1. Ti3In (Pmmn): DFT-HSE06 (remark: doubtful: it includes the strain energy of another functional's geometry) energy relative to the Pm-3m structure -40.30 meV/atom
2. LuF3 (lutetium fluoride) (#221), started as R-3c: PET-OMat-S (machine-learned potential) energy relative to the Pm-3m structure 0.00 meV/atom
3. KTaO3 (potassium tantalum oxide) (#65): BEEF-vdW energy relative to the Pm-3m structure 26.15 meV/atom
4. PdAg3 intermetallic (#139): LDA (VWN) (remark: doubtful: it includes the strain energy of another functional's geometry) energy relative to the Pm-3m structure 1.07 meV/atom